Q: What does r2SCAN give for Li₄ScPu₃Se₈ (lithium scandium plutonium selenide) (space group R3̄m, no. 166)?
A: The hole mass (in the ab plane) is 32 m_e.

Q: What does r2SCAN+rVV10 give for Sr₂ZnSbP (space group P2₁/m, no. 11)?
A: The hole mass (along b) is 0.099 m_e, the hole mass (at 8° from c) is 0.66 m_e and the hole mass (at 8° from the normal to the bc plane) is 0.99 m_e.